(010) ScRh6Ga5 surface in Cmmm, 19.2 Å slab
functional: PET-OMat-S (machine-learned potential)
surface energy σ: 1.22 J/m²

(100) ScZrIn surface in I4mm, 8.2 Å slab
functional: HSE06
remark: doubtful: it includes the strain energy of another functional's geometry
surface energy σ: 1.63 J/m²

Hg4ZnS5 in I-4m2, (100) surface, 8.1 Å film
functional: SevenNet-0+D3(BJ) (machine-learned potential)
surface energy σ: 0.35 J/m²

(11-20) InAu2Sb surface in R-3m, 8.3 Å slab
functional: HISS
remark: doubtful: it includes the strain energy of another functional's geometry
surface energy σ: 0.46 J/m²

(11-20) Sc2AsTe surface in P6_3/mmc, 5.9 Å slab
functional: HSE12
remark: doubtful: it includes the strain energy of another functional's geometry
surface energy σ: 1.13 J/m²

(100) Hf2PtAu surface in P2_1/m, 10.2 Å slab
functional: PET-OMAD-S (machine-learned potential)
surface energy σ: 1.67 J/m²

(001) IrRh surface in Pmmn, 10.8 Å slab
functional: PBEsol
surface energy σ: 2.81 J/m²

(11-20) CdAlSbS surface in R3m, 8.5 Å slab
functional: r2SCAN
surface energy σ: 0.47 J/m²

(100) CaPd2SiP surface in I4mm, 8.2 Å slab
functional: PET-OMAD-S (machine-learned potential)
surface energy σ: 1.15 J/m²

(101) Ca3Al2O6 surface in I4/mmm, 10.8 Å slab
functional: WC
remark: doubtful: it includes the strain energy of another functional's geometry
surface energy σ: 1.08 J/m²

Fe4NiAl5 in P4/mmm, (110) surface, 6.1 Å film
functional: MACE-MPA-0 (machine-learned potential)
surface energy σ: 1.81 J/m²

(010) In2S3 surface in Fddd, 8.0 Å slab
functional: r2SCAN
surface energy σ: 0.35 J/m²